First-principles data

| Formula | Space group | System | Method | Remark | Result |
|---|---|---|---|---|---|
| the gas-phase reaction YCl3(C2H4) → YCl3 + C2H4 | - | - | r2SCAN-D4//PBE0-D3(BJ) | not checked against measurements | bond dissociation enthalpy at 298 K 76.3 kJ mol⁻¹ |
| bare Co(0001) versus amorphous HfO2 with 6.7 OH per nm² | - | initial uptake of MoO2Cl2 after the inhibitor acetylacetone (enol) (100 Pa; a full layer wherever it stays), precursor at 10 Pa | transition-state theory on r2SCAN+rVV10 (no better than guessing on published processes) | this method missed its lab check on sticking probabilities; first steps on ideal surfaces, not a film's selectivity; one patch of a glass that a learned potential made; the limits are for a further step that takes 1 s or no time; this approach missed its lab check on selectivity; uptake on Co(0001) is rough; uptake on HfO2 is rough | lower limit of log_10[R_uptake(Co(0001))/R_uptake(HfO2)] at 250 °C 0.7; lower limit of log_10[R_uptake(Co(0001))/R_uptake(HfO2)] at 400 °C -2.3; log10(uptake rate on Co(0001) / uptake rate on HfO2) at 250 °C, upper limit 2.9; log10(uptake rate on Co(0001) / uptake rate on HfO2) at 400 °C, upper limit 2.4 |
| diamond cubic Si | Fd-3m | C on Si's site next to interstitial H, charge 0, spin 1/2, about C3v symmetry, nucleus: Si with 4 Si at 2.35 to 2.36 Å, 5.68 Å from the atom with the most spin, mean of 3 alike | r2SCAN on HSE06 geometries | - | integrated spin magnetization in the atom's Voronoi volume 0.022 electrons |
| neutral Ru atom interacting with a neutral Pb atom in vacuum | - | lowest-energy state found, zero impact parameter, as a function of c.m. collision energy | scalar-relativistic MP2 | not checked against measurements | minimum internuclear distance at a collision energy of 300 eV 1.000 angstrom; minimum internuclear distance at a collision energy of 1000 eV 0.751 angstrom; minimum internuclear distance at a collision energy of 3000 eV 0.551 angstrom |
| clean Ru(0001) surface | - | (1-ethyl-1,4-cyclohexadiene)(ethylbenzene)ruthenium adsorbed on a full inhibitor layer of bis(dimethylamino)dimethylsilane (bound by SiMe2(NMe2)2 → SiC6H17N2* + ½ H2; 1.9 per nm²), 1.57 nm² supercell | transition-state theory on rev-vdW-DF2//r2SCAN+rVV10 | not checked against measurements; with estimated vibrations | lg(k_des/s⁻¹), molecular desorption, T = 150 °C 12.3 |
| Ruddlesden-Popper phase Ca2ZrO4 | - | vanishing stress tensor | PBEsol | not checked against measurements | energy relative to 1 perovskite CaZrO3 + 1 rock-salt CaO 218.6 meV per formula unit |
| wurtzite-type Al0.75Sc0.25N substituted with calcium on 12.5% of the cation sites and compensating nitrogen vacancies on 4.17% of the nitrogen sites | - | no applied stress, one SQS realization with cell contents Al30Sc12Ca6N46 | r2SCAN+rVV10 | - | Bader charge of Al (average) 2.48 e; Bader charge of Ca (average) 1.42 e; Bader charge of Sc (average) 1.88 e; Bader charge of N (average) -2.29 e |
| Al3Cu2 | P-3m1, no. 164 | - | HSE06 | not checked against measurements | total Fermi surface area, summed over both spins 22.3 Å⁻²; Fermi velocity averaged over the Fermi surface 12.4 ×10⁵ m/s; N(EF) 0.174 states/(eV atom) |
| gas-phase ion-pair formation e⁻ + MoCpBr2 → MoCpBr⁺ + Br⁻ + e⁻ | - | - | ωB97M-V//ωB97X-D3(BJ) | not checked against measurements | thermochemical threshold at 0 K 6.66 eV |
| tetragonal (P42/nmc) HfO2 co-doped with 3.12 at.% In and 3.12 at.% Nb (cation basis) | - | no applied stress, one SQS realization with cell contents Hf30InNbO64 | HSE06 on r2SCAN+rVV10 geometries | the same calculation in r2SCAN+rVV10 missed its lab check | ΔE relative to the polar Pca2_1 phase 68.6 meV per formula unit |
| beta-SiC | - | potassium incorporated on the carbon sublattice (K_C), q = +3, without phonon-carrier scattering | r2SCAN + T-matrix and Boltzmann transport | this method missed its lab check on dopants that give free carriers; the defect's scattering is probably a little low; may not be converged in the phonon mesh | defect concentration for a 10% reduction in lattice thermal conductivity at 300 K 3.8e+18 per cm³; defect concentration for a 50% reduction in lattice thermal conductivity at 300 K 5.9e+19 per cm³ |
| adlayer of Cp on Hf/N-terminated HfN(100) | - | surface cell area 1.54 nm² | RPBE//rev-vdW-DF2 | not checked against measurements | average formation energy per adsorbate at a coverage of 0.6 nm⁻², relative to gas-phase CH4 and H2 5.53 eV; average formation energy per adsorbate at a coverage of 1.3 nm⁻², relative to gas-phase CH4 and H2 5.53 eV; average formation energy per adsorbate at a coverage of 1.9 nm⁻², relative to gas-phase CH4 and H2 5.53 eV; average formation energy per adsorbate at a coverage of 2.6 nm⁻², relative to gas-phase CH4 and H2 5.60 eV |
| cubic Y2O3 | - | fluorine incorporated on the oxygen sublattice (F_O) | r2SCAN | - | N_unpaired (q = +1) 0.0; N_unpaired (q = 0) 1 |
| hydrolytic Si–N scission mediated by aqueous NH3 in a Si(NHSiH3)3-NH2 cluster representing silicon nitride | - | 3 additional explicit H₂O, etchant at 1 mol L⁻¹, associative reaction path | B3LYP-D4/C-PCM | this method missed its lab check; ωB97M-V's Si-N barriers are far below those from measured etch rates | G(top) − G(bottom) at 25 °C for the two points that set the ωB97M-V barrier 80.7 kJ mol⁻¹ |
| an isolated pair of neutral F and Cd atoms | - | lowest electronic state found, relative to the separate atoms | scalar-relativistic PBE0 | not checked against measurements | V(r = 0.2 Å) 8068.4 eV; V(r = 0.25 Å) 4973.2 eV; V(r = 0.3 Å) 3250.0 eV; V(r = 0.35 Å) 2243.1 eV; V(r = 0.4 Å) 1613.5 eV; V(r = 0.45 Å) 1179.2 eV |
| aqueous [Fe(NH3)4(H2O)2]³⁺ | - | octahedral, sextet | B3LYP-D4/C-PCM with 12 explicit outer waters | - | mean coordination bond length ⟨Fe–NH3⟩ 2.143 angstrom; mean Fe–O(aqua) distance 2.057 angstrom; number of solute–H···OH₂ hydrogen bonds to the outer waters 12; number of H-bonds accepted by the solute from the outer waters 1 |
| amorphous InGaZnO4 | - | O atom (bonded to 1 In, 1 Ga and 1 Zn; 2.92 Å from the defect) at interstitial H (charge -1; as a hydroxyl; nearest metals Zn at 2.3 Å, Ga at 2.3 Å, Ga at 2.5 Å, Ga at 2.6 Å and Zn at 2.9 Å) | LAK on r2SCAN geometries | such values missed their lab check; a learned potential made the glass; it may ionize in a larger cell; metals trap two of the electrons, and in HSE06 such forms are almost never as stable as charge +1 | ¹⁷O quadrupolar coupling constant C_Q 4.14 MHz |
| YAG (Y3Al5O12) | Ia-3d | interstitial Ti | r2SCAN | - | titanium Bader net charge at a total defect charge of +4 2.27 e; titanium Bader net charge at a total defect charge of +3 1.89 e; titanium Bader net charge at a total defect charge of +2 1.53 e; titanium Bader net charge at a total defect charge of +1 1.41 e; titanium Bader net charge at a total defect charge of 0 1.37 e |
| the aqueous equilibrium [Pd(NH3)3(H2O)]²⁺ + NH3 ⇌ [Pd(NH3)4]²⁺ + H2O | - | - | r2SCAN-D4/SMD//B3LYP-D4 with no outer waters | the same calculation in ωB97M-V/SMD missed its lab check; the method's mean absolute error on like measurements is 8.8 log units | log10 of the complex formation constant at 25 °C 9.8 |
| gas-phase dissociative ionization e⁻ + InMe3(py) → InMe3⁺ + pyridine + 2 e⁻ | - | py: pyridine | B2GP-PLYP-D3(BJ)//ωB97X-D3(BJ) | not checked against measurements | thermochemical threshold at 0 K 8.74 eV |
| gas-phase reaction B(NEtMe)3 → BH(NEtMe)2 + MeN=CHMe | - | - | ωB97M(2)//PBE0-D3(BJ) | not checked against measurements | one-step enthalpic barrier at 298 K 287.2 kJ mol⁻¹ |
| AlEt3 adsorbed on bare Ni(111) | - | molecularly adsorbed at 1.20 per nm² | r2SCAN+rVV10 | at best metastable, as a reacted form is lower in r2SCAN+rVV10 | adsorbate net charge from Bader analysis 0.46 e; adsorbate-induced work-function shift, Δφ -1.04 eV; absolute Hirshfeld spin moment of the adsorbate 0.02 μB |
| anation of [Au(H2O)4]³⁺ by C2H3O2⁻ in aqueous medium to yield [Au(C2H3O2)(H2O)3]²⁺ and H2O | - | ligand, in any protonation state: acetate | PBE0-D3(BJ)/SMD//B3LYP-D4 with 12 explicit outer waters | the same calculation in ωB97M-V/SMD missed its lab check; the method's mean absolute error on like measurements is 2.2 log units | log10 of the complex formation constant at 25 °C 5.3 |
| amorphous In-Ga-Zn-O (In:Ga:Zn = 5:1:3) | - | In atom (bonded to 5 O at 2.03 to 2.27 Å), pristine, quenched model 4 | HSE06 on r2SCAN geometries | such values missed their lab check, which had only other elements; a learned potential made the glass | C_Q(¹¹⁵In) -223 MHz |
| Ag atom dissolved interstitially in amorphous W2C | - | starting positions at the largest voids, after relaxation, mean over sites | r2SCAN | a learned potential made the glass | Bader charge of Ag at the saddle point of the lowest-barrier hop -0.25 e; Bader atomic volume of Ag at the saddle point of the lowest-barrier jump 15.6 Å³; μ(Ag) at the saddle point, lowest-barrier hop 0.0 μB; nearest-neighbour distance of Ag at the saddle point of the lowest-barrier hop 2.29 angstrom |
| an adlayer of CuCp on Al-terminated θ-CuAl2(001) | - | 1.83 nm² cell | optB88-vdW//rev-vdW-DF2 | not checked against measurements; lies above a mixture of thinner and denser layers in rev-vdW-DF2 | average formation energy per adsorbate with respect to solid Cu, CH4 gas and H2 gas, 1.1 adsorbates/nm² 5.25 eV; average formation energy per adsorbate with respect to solid Cu, CH4 gas and H2 gas, 2.2 adsorbates/nm² 5.26 eV |
| single Mg-for-Si substitution 0.6 Å under the mixed Co–Si termination of CoSi(100) | - | - | RPBE on rescaled rev-vdW-DF2 geometries | the same calculation in rev-vdW-DF2 missed its lab check on pure metals; the clean slab may be magnetic | Mg-for-Si substitution energy vs. solid magnesium and silicon 1.00 eV |
| H/O/TiN(111) with a full O layer on the next-layer N sites and an H:O ratio of 1:3, H sitting on O | - | reaction O-H* + MoCl5 → O-MoCl4* + HCl at a full inhibitor layer of trimethoxy(propyl)silane (bound by Si(nPr)(OMe)3 + H* → SiC5H13O2* + CH4O; 1.8 per nm²), surface cell area 1.62 nm², p = 10 Pa | transition-state theory on r2SCAN+rVV10 | not checked against measurements; each molecule is taken to wait as the bound ion; from a constrained structure, not a true saddle; the adsorbed precursor is ionized, so this holds only at about one per cell; with estimated vibrations | log10 of net reaction events per site per second at 250 °C, disregarding competing reactions 4.0; log10 of net reaction events per site per second at 400 °C, disregarding competing reactions 4.1; log10 of net reaction events per site per second at 550 °C, disregarding competing reactions 4.0 |
| non-crystalline Ga-Zn oxide of metal composition Ga:Zn = 1:2 | - | Zn atom (bonded to 4 O; 3.92 Å from the defect) at an O vacancy holding one H (charge +1; as H on metal; the missing O was bonded to 2 Ga and 1 Zn; nearest metals Ga at 1.8 Å, Zn at 1.9 Å, Zn at 2.5 Å, Ga at 3.2 Å and Zn at 3.6 Å) | LAK on r2SCAN geometries | such values missed their lab check; a learned potential made the glass; includes a lasting rearrangement of the glass | nuclear quadrupole coupling constant C_Q of ⁶⁷Zn 27.4 MHz |
| Mo | Im-3m | free-standing 0.67 nm thick (110) film, 3 atomic layers, with 7.1 H atoms/nm² adsorbed in an ordered layer on the top face, 300 K, current along [1-1-1] | PBEsol on rescaled r2SCAN geometries | not checked against measurements | ballistic conductance per unit width 11.7 G₀/nm; ballistic conductance per unit area 1.36 ×10¹⁵ S/m²; ratio of ballistic conductance per cross-sectional area to that of the bulk 1.05; ratio of electrical conductivity to that of the bulk for a common constant relaxation time 0.690; ballistic conductance ratio G/G_clean (same crystallographic direction) 0.827 |
| reaction SiClOC(CH3)(CHC(CH3)(O))* → SiOC(CH3)(CHC(CH3)(O))* + Cl* on Ni/Si-terminated NiSi(010) (axes b < a < c) | - | - | harmonic transition-state theory on r2SCAN+rVV10//rev-vdW-DF2 | the same calculation in rev-vdW-DF2 missed its lab check on barriers | log10(kf/s⁻¹) at 200 °C 5.3; log10(kf/s⁻¹) at 300 °C 6.7; log10(kf/s⁻¹) at 400 °C 7.7; base-10 logarithm of the per-site reverse rate constant in s⁻¹ at 300 °C and unit coverages 8.3 |
| monoclinic HfO2 | P21/c, no. 14 | interstitial boron atom (B_i), charge 0, spin 1/2, about C1 symmetry, nucleus: Hf with 7 O at 2.04 to 2.24 Å, 3.22 Å from the atom with the most spin | r2SCAN on HSE06 geometries | this charge is never the stable one | integrated spin magnetization in the atom's Voronoi volume 0.012 electrons |